DFT results

formula  symmetry  case  functional  remark  bulk modulus B0 [GPa]  observed
indium aluminum nitride (InAlN2)  P3m1  -  SevenNet-l3i5 (machine-learned potential)  -  148  -
lead zirconium oxide (PbZrO3)  Pm-3m  P = 5 GPa  DFT (PBEsol)  -  191  PbZrO3 (orthorhombic (I), Pbam) at ambient pressure: bulk modulus = 154 GPa (K0' fixed at 4, Birch-Murnaghan fit, X-ray diffraction)
wurtzite CdO  -  -  MACE-MPA-0+D3(BJ) (machine-learned potential)  -  96  CdO (monteponite, Fm-3m): bulk modulus = 148 GPa (298 K, isothermal, K' fixed at 4)
NiMo intermetallic  Pm-3m  -  EAM (force field)  doubtful: the cell is unstable against strain in DFT  186  -